{"formula": "CrS", "sg": "P63/mmc", "xc": "MVS", "remark": "not the ground state", "magnetization M [μ_B/atom]": 1.64}
{"formula": "LaCoZn3", "sg": "Pm-3m", "xc": "PBEsol", "magnetization M [μ_B/atom]": 0.02}
{"formula": "VO2", "sg": "Pa-3", "xc": "r2SCAN", "magnetization M [μ_B/atom]": 0.33}
{"formula": "double perovskite La2CoPtO6", "case": "alternating spin-up and spin-down (001) planes", "xc": "HSE06", "magnetization M [μ_B/atom]": 0.00}
{"formula": "UAs", "sg": "P6_3/mmc", "case": "relaxed from the NiAs structure type", "xc": "LDA", "magnetization M [μ_B/atom]": 1.14}
{"formula": "WRuCoAl9", "sg": "R3", "xc": "r2SCAN", "magnetization M [μ_B/atom]": 0.12}
{"formula": "Fe6GaCd", "sg": "P4/mmm", "case": "lattice fixed to that of Fe6GaIn", "xc": "BEEF-vdW", "magnetization M [μ_B/atom]": 1.83}
{"formula": "TiFe6Ge4Si2", "sg": "P6/mmm", "xc": "HSE06", "magnetization M [μ_B/atom]": 0.02}
{"formula": "MnSnCl6", "sg": "P312", "xc": "N12-SX", "remark": "not the ground state", "magnetization M [μ_B/atom]": 0.62}
{"formula": "Co3AgCu4", "sg": "Cm", "case": "[100]–[010] shear strain: +2.25%", "xc": "PBEsol", "magnetization M [μ_B/atom]": 0.60}
{"formula": "AcFeO6Br", "sg": "P312", "xc": "MGGAC", "magnetization M [μ_B/atom]": 0.36}
{"formula": "Mo2Ag3Co3", "sg": "Amm2", "xc": "r2SCAN", "magnetization M [μ_B/atom]": 0.60}